MACE-MPA-0 (machine-learned potential) predicts that rhombohedral MgMn₂PbO₆ (R3) (remark: doubtful: this method may have relaxed the cell to another structure than the given one) has a lowest zone-center optical phonon frequency (negative if imaginary) of -46.26 1/cm.
rVV10 predicts that tetragonal NbCoSe₂ (P4̄m2) has a DOS near E_F (about ±0.2 eV) of 0.746 states/eV per atom, a Fermi velocity averaged over the Fermi surface of 1.690 10⁵ m/s, an electron spin polarization in an energy window around E_F of -1.08 %, a maximum atom-resolved spin moment of 0.656 μB, a uniaxial magnetocrystalline anisotropy constant K_u (positive for easy axis) of -0.331 MJ/m³ and an orbital contribution to the magnetic moment of the most magnetic element of 0.025 μB.
PET-OMat-S (machine-learned potential) predicts that MgScBi (P4/nmm) has an arithmetic mean of the Voigt and Reuss shear moduli of 23.11 GPa, an E_VRH of 58.32 GPa, a C11 of 64.02 GPa, a C12 of 17.20 GPa, a C13 of 30.08 GPa and a C33 of 99.51 GPa.
DFT-PBEsol gives tetragonal Sn₃SeTe₂ (I4/mmm) (in the Ge₃SeTe₂ lattice) a 589 nm reflectivity of 74.87 %, an index of refraction n for 589 nm light of 3.003, an extinction coefficient κ (λ = 589 nm) of 5.636, an index of refraction n for 193 nm light of 1.285 and an extinction coefficient κ (λ = 193 nm) of 2.319.